Computed values

With rVV10, we obtain for orthorhombic TaWCo₃Al₃ in Pmm2 a total magnetic moment per atom of 0.24 μB per atom.